According to GAM, Ga6PAs3Sb2 in P3m1 has a cell volume per atom of 26.4 Å³ per atom.
At the BLYP level, Tl2PbGeBr6 in R3 shows a hole eff. mass (directional harmonic avg.) of 0.560 m_0.
At the rVV10 level, GaAl3N3As in Cm (at 2 GPa) shows a calculated VBM–CBM gap of 0.00 eV.
At the DFT-PBEsol level, Ni2CuSn in I4/mmm shows a density of states within about 0.2 eV of the Fermi energy of 0.565 states/eV per atom, a Fermi-surface average of vF of 5.198 10⁵ m/s, a Hill shear modulus of 53.36 GPa, a Young's modulus (Voigt–Reuss–Hill average) of 145.2 GPa, a C11 of 236.4 GPa and a C12 of 118.6 GPa.